additional gold atom in the amorphous InGaZnO4 matrix, EF − E_VBM = Eg/2
functional: HSE06 on r²SCAN geometries
remark: not checked against measurements; a learned potential made the glass
most stable charge state: 1 e

Rh(cyclo[CCH2CH2CHCHCH2CH2CH])Cp adsorbed on Rh(100)
functional: rev-vdW-DF2
remark: this method missed its lab check; an adsorbate's ring lies on the surface, and has nearly left its metal
formation energy (against Rh(s), CH4(g) and H2(g)): 10.42 eV

anatase (TiO2), manganese on the titanium site, net charge -1, electron spin 2, approximately tetragonal D2d symmetry
functional: DD-PBE0 on HSE06 geometries
net spin on all the Mn atoms: 3.67 electrons
net spin on all the O atoms: 0.17 electrons
net spin on all the Ti atoms: 0.17 electrons

sinoite (Si2N2O), aluminum on the silicon site complexed with boron on the silicon site, 0 charge state, S = 1, near-C1 symmetry
functional: r²SCAN on HSE06 geometries
net spin on all the Al atoms: 0.00 electrons
net spin on all the B atoms: -0.03 electrons
net spin on all the N atoms: 1.85 electrons
net spin on all the O atoms: 0.18 electrons
net spin on all the Si atoms: -0.01 electrons

GaAlSb2 in P-4m2, Mn on Ga's site, an ordered alloy, in the growth that favours it most, with chemical potentials relative to the elements of -0.43 eV for Mn and -0.24 eV for Ga
functional: r²SCAN+rVV10 with HSE06 band edges
remark: the defect may not keep this charge in a larger cell; not checked against measurements
formation energy with Fermi level at valence band top (charge -2): 3.26 eV

Cd-doped 4H-SiC (P6₃mc, 1.56% of C sites substituted, 7.6×10²⁰ cm⁻³), neutral dopants periodically arranged on hexagonal sites (4 Si neighbors, symmetry 3m), undoped lattice constants from r2SCAN, SOC omitted
functional: r2SCAN
remark: not checked against measurements
shift on doping of the lowest level into which the conduction band edge splits (minority spin): -1.050 eV
spectral weight of the lowest level into which the conduction band edge splits (minority spin): 8 %
shift on doping of the second-lowest level into which the conduction band edge splits (minority spin): 0.027 eV
spectral weight of the second-lowest level into which the conduction band edge splits (minority spin): 17 %
shift on doping of the third-lowest level into which the conduction band edge splits (minority spin): 0.079 eV
spectral weight of the third-lowest level into which the conduction band edge splits (minority spin): 63 %

monoclinic ZrO2 in P21/c, C on O's site next to Sr on Zr's site, charge +1, spin 1/2, on the O site with 3 Zr at a mean 2.09 Å, about C1 symmetry, nucleus: Zr with 7 O at 2.02 to 2.42 Å and 1 C at 2.77 Å, 2.77 Å from the atom with the most spin
functional: PBEsol on HSE06 geometries
remark: this charge is never the stable one; the isotropic part lacks core polarization
axial ⁹¹Zr hyperfine coupling b (A∥ = a + 2b): -1.80 MHz

Ga1 N1 in P63mc, interstitial Na at the ⟨a+c⟩ mixed TD, 1/3⟨11-23⟩(1-100) slip system, dislocation line along [0001], lowest-energy core configuration found, 1 defect per 10.4 Å of dislocation length
functional: r2SCAN
remark: this method missed its lab check in Si; the core shifts or is rebuilt, so it depends on the defects' spacing; may not be converged with the cell's size
binding energy to the dislocation (positive if they attract, charge +1): 2.91 eV

the reaction Ru(acac)2(CO)2(g) + 3/2 HCHO(g) → Ru(s) + 3 C2H2(g) + 15/2 CO(g) + 11/2 H2(g), acac: acetylacetonate
functional: r²SCAN+rVV10//rev-vdW-DF2
remark: this method missed its lab check, putting depositions too far uphill
electronic reaction energy: 17.64 eV
reaction free energy with each gas at 1 bar (200 °C): 6.48 eV
reaction free energy with each gas at 1 bar (300 °C): 4.53 eV
reaction free energy with each gas at 1 bar (400 °C): 2.57 eV

pristine Al(111) after an uptake of 10.9 F atoms nm⁻², recoil ejection of F from the surface, T = 0 K, cell area A = 0.83 nm², E_recoil = 8.906 eV, outward and ⊥ surface, outermost F bound to 1 surface Al, single trajectory
functional: r²SCAN molecular dynamics
force pulling the F back (at 5.88 fs): 4.52 eV/Å
force pulling the F back (at 12.74 fs): 3.62 eV/Å
force pulling the F back (at 19.54 fs): 2.74 eV/Å
force pulling the F back (at 29.22 fs): 1.33 eV/Å
force pulling the F back (at 40.29 fs): 0.55 eV/Å
force pulling the F back (at 50.22 fs): 0.30 eV/Å

Ga-Zn-O in the amorphous phase (Ga:Zn at. ratio 1:5), O atom (neighbours Ga at 1.90 Å (which has 4 O), Ga at 2.02 Å (5 O), Zn at 2.06 Å (4 O), Zn at 2.12 Å (4 O); 3.36 Å from the defect) at an O vacancy (charge +2; the missing O was bonded to 1 Ga and 2 Zn; nearest metals Zn at 1.8 Å, Zn at 1.8 Å, Ga at 2.9 Å, Zn at 3.1 Å and Zn at 3.5 Å), 1 eV broadening, energies calibrated against the measured ZnO peak
functional: r²SCAN with half a core hole
remark: not checked against measurements; a learned potential made the glass
peak cross-section of the O K-edge absorption (1st of 3 peaks): 1.15 Mb
peak cross-section of the O K-edge absorption (2nd of 3 peaks): 0.94 Mb
peak cross-section of the O K-edge absorption (3rd of 3 peaks): 0.98 Mb

N1 V1 in P-6m2, solute Nb atoms, chemical potentials bounded by the elemental phases or spontaneous vacancy formation, competing compounds not considered
functional: PBEsol on r²SCAN geometries
remark: the same calculation in r2SCAN missed its lab check
equilibrium activation energy of diffusion by V vacancies, from its most stable site (V-rich): 7.20 eV
equilibrium activation energy of diffusion by V vacancies, from its most stable site (N-rich): 4.45 eV